Computed values

BiInRb₂I₆ in R3 by hybrid DFT (HSE06) => lattice parameter a 8.805 Å, cell length c 22.22 Å, volumetric mass density 4.195 g/cm^3, average nearest-neighbor distance ⟨d_NN⟩ 3.246 Å
VNiLa₂O₆ in R-3 by hybrid DFT (HSE06) (remark: not the ground state) => theoretical band gap 2.74 eV
TaNi3 in Pmmn, -0.5% biaxial strain in the (001) plane by EAM (force field) => E_strained − E_unstrained 0.620 meV atom⁻¹, direction-averaged in-plane stress σ_ip (positive for tension) -1.669 GPa
Ge₂Sb₂Se₅ in P-3m1, ordered, space group P-3m1, 29% unlike pairs by rev-vdW-DF2 => volume per atom 25.1 Å3/atom
Fe₄MoTa in P-3m1 by MACE-MPA-0 (machine-learned potential) => volume per atom 12.7 Å3/atom
Al₄Mn in I4/m by DFT (PBEsol) (remark: without LO-TO splitting) => maximum zone-center phonon frequency (no LO-TO splitting) 396 cm⁻¹
1T-niobium(IV) selenide in P-3m1, shear strain of +3% between the [0001] and [11-20] directions by r2SCAN+D3(BJ) => average nearest-neighbor distance ⟨d_NN⟩ 2.595 Å, shortest center-to-vertex distance in the Nb coordination polyhedron 2.595 Å, longest Nb bond length in the first coordination shell 2.600 Å
ZrTaSnS6 in Cm by optB86b-vdW => theoretical band gap 0.00 eV
Zn₃MgS₃Te in P3m1, shear strain of +6.75% between the [0001] and [1-100] directions by DFT (PBEsol) => theoretical min. direct gap 0.341 eV
MgGe₁₂, two-dimensional crystal by DFT (r2SCAN) => E_form 0.61 eV/atom
CoNiAl2 in P4/mmm by SevenNet-0 (machine-learned potential) => E_form -0.65 eV/atom
Ag₇Zn in Fm-3m by DFT (PBEsol) => bulk modulus B 119 GPa
RbCuSe in P63/mmc by DFT (PBEsol) => E_form -0.64 eV/atom
TiAlAuSe₄ in I-4, at the lattice parameters of AgAlTiSe₄ by hybrid DFT (HSE06) => theoretical min. direct gap 1.992 eV, median optical transition energy E_med 4.458 eV
tetrafluorosilane in I-43m by RS-DDH => theoretical band gap 14.69 eV
ZnFe₂RuC in P4/mmm, external pressure of 5 GPa by LDA+SOC => total magnetic moment per atom 0.64 μ_B/atom